Calculated properties

Task: estimate the PET-OMat-S (machine-learned potential) result for B2 NiAl (space group Pm-3m, cubic) ((111) in-plane biaxial strain of +1.6%, no out-of-plane cell relaxation).
Answer: energy relative to the unstrained cell 7.202 meV/atom and mean in-plane stress, positive in tension 5.779 GPa

Q: What does GFN1-xTB (tight binding) give for rutile (TiO2) (uniaxially strained by -0.75% along [001])?
A: The energy relative to the unstrained cell is 0.420 meV/atom and the uniaxial stress, positive in tension is -1.924 GPa.

Q: What does DFT-PBEsol give for Ge2N2O (space group Cmc2_1, orthorhombic) ((100) biaxial strain, ε = -2.4%)?
A: The energy relative to the unstrained cell is 9.508 meV/atom and the mean in-plane stress, positive in tension is -4.136 GPa.

Q: What does MACE-MPA-0 (machine-learned potential) give for ordered Hf0.25Zr0.25Ti0.5N (space group Pmmm, orthorhombic) ((010) biaxial strain, ε = +0.8%)?
A: The energy relative to the unstrained cell is 2.390 meV/atom and the mean in-plane stress, positive in tension is 4.295 GPa.

Task: estimate the rev-vdW-DF2 result for ordered GeS0.5Se0.25Te0.25 (space group Pm, monoclinic) ((001) biaxial strain, ε = +1%).
Answer: energy relative to the unstrained cell 1.179 meV/atom and mean in-plane stress, positive in tension 0.797 GPa

Task: estimate the CHGNet 0.3.0 (machine-learned potential) result for Hf3NbO8 (space group Amm2, orthorhombic) ((001) in-plane biaxial strain of +2.25%, no out-of-plane cell relaxation).
Answer: energy relative to the unstrained cell 17.19 meV/atom and mean in-plane stress, positive in tension 10.34 GPa

Q: What does DFT-PBEsol give for In2GaAlO6 (space group R3) (+3% biaxial strain in the (11-20) plane)?
A: The energy relative to the unstrained cell is 17.20 meV/atom and the mean in-plane stress, positive in tension is 8.370 GPa.

Q: What does MACE-MPA-0 (machine-learned potential) give for InScO3 (space group P63/mmc) (-0.75% biaxial strain in the (0001) plane)?
A: The energy relative to the unstrained cell is 1.480 meV/atom and the mean in-plane stress, positive in tension is -2.437 GPa.

Task: estimate the PET-MAD-S 1.6 (machine-learned potential) result for ordered Ge0.625Si0.375 (space group P3m1, trigonal) ((0001) biaxial strain, ε = +1.5%).
Answer: energy relative to the unstrained cell 5.062 meV/atom and mean in-plane stress, positive in tension 2.436 GPa

Task: estimate the rev-vdW-DF2 result for PbGeSSe (space group Pm, monoclinic) ((001) biaxial strain, ε = -1.2%).
Answer: energy relative to the unstrained cell 2.450 meV/atom and mean in-plane stress, positive in tension -1.235 GPa

Task: estimate the PET-OMAD-S (machine-learned potential) result for fluorite-type LaH2 (uniaxially strained by -0.75% along [001]).
Answer: energy relative to the unstrained cell -0.213 meV/atom and uniaxial stress, positive in tension 0.618 GPa

Q: What does DFT (r2SCAN) give for In4Al4P4Sb3As (space group R3m) (+0.5% biaxial strain in the (0001) plane)?
A: The energy relative to the unstrained cell is 0.582 meV/atom and the mean in-plane stress, positive in tension is 0.689 GPa.

Task: estimate the MACE-MPA-0 (machine-learned potential) result for cuprite (Cu2O) (uniaxially strained by +1% along [110]).
Answer: energy relative to the unstrained cell 0.094 meV/atom and uniaxial stress, positive in tension 0.228 GPa

Q: What does PET-OMAD-S (machine-learned potential) give for V3Mn (space group Cmmm, orthorhombic) (under uniaxial strain of +2.4% in the [001] direction, other dimensions fixed)?
A: The energy relative to the unstrained cell is 5.542 meV/atom and the uniaxial stress, positive in tension is 6.006 GPa.

Q: What does EAM (force field) give for Fe3Co (space group R-3m, rhombohedral) (uniaxially strained by +0.5% along [11-20])?
A: The energy relative to the unstrained cell is 0.023 meV/atom and the uniaxial stress, positive in tension is 0.197 GPa.

Q: What does PET-OMAD-S+D3(BJ) (machine-learned potential) give for ordered In0.125Ga0.875Se0.875S0.125 (space group P3m1, trigonal) (+1.5% shear, axes [1-100] and [0001])?
A: The energy relative to the unstrained cell is 0.191 meV/atom and the shear stress is 0.180 GPa.